We ran DFT-LDA on CoAl (cobalt aluminide) (R-3m, no. 166) (spins alternating (11-20) planes) (remark: doubtful: it includes the strain energy of another functional's geometry) and found that its ΔE vs. the FM-initialized calculation is -13.61 meV per Co atom.